- hydroxylated α-cristobalite SiO₂(101) (single silanols, 4.9 OH/nm²), surface O atom (bonded to 2 Si, and to La of the adsorbate; 1.7 Å below the adsorbate-free surface's top heavy atom) beside the adsorbed product of the step La-O-H* + HfCl4 → La-O-HfCl3* + HCl (earlier: LaCp3 binds at O-H and loses Cp as CpH, then H2O replaces the grafted group's Cp with OH, releasing CpH (twice)), coverage = 0.61/nm2: HSE06 ΔSCF on r2SCAN+rVV10 geometries (remark: its lab check passed, but had no case like this; the product may have lower forms) oxygen 1s ionisation energy referred to the adsorbate-free surface's vacuum level after calibration against a single measured line 538.26 eV, binding energy offset of the oxygen 1s photoemission peak from the substrate's own peak 0.30 eV